Simulation summary

r2SCAN predicts that Co2NiPdAl4 (#166) has an average interband dielectric loss factor ε″ over the 800–2500 nm band of 9.0.
r2SCAN gives MgAu5In2 (#139) an average interband dielectric loss factor ε″ over the 800–2500 nm band of 46.
r2SCAN predicts that ZrNbSi (Pnma) has an average interband dielectric loss factor ε″ over the 800–2500 nm band of 39.
r2SCAN predicts that LaRhAsF (#129) has an average interband dielectric loss factor ε″ over the 800–2500 nm band of 14.
r2SCAN gives Mn6GeSi (P4/mmm) an average interband dielectric loss factor ε″ over the 800–2500 nm band of 24.
r2SCAN gives LaMgB12 (#123) an average interband dielectric loss factor ε″ over the 800–2500 nm band of 5.4.
r2SCAN gives MgZrGaAl (#47) an average interband dielectric loss factor ε″ over the 800–2500 nm band of 18.
r2SCAN predicts that Nb4V2Si5 (Ibam) has an average interband dielectric loss factor ε″ over the 800–2500 nm band of 41.
r2SCAN predicts that La3Ni4Cu2 (#12) has an average interband dielectric loss factor ε″ over the 800–2500 nm band of 41.
r2SCAN+rVV10 gives Sn2SbSe3 (#71) an average interband dielectric loss factor ε″ over the 800–2500 nm band of 36.
r2SCAN predicts that Au3InSn3 (#148) has an average interband dielectric loss factor ε″ over the 800–2500 nm band of 67.
r2SCAN gives Na2Ag3Cd (#166) an average interband dielectric loss factor ε″ over the 800–2500 nm band of 65.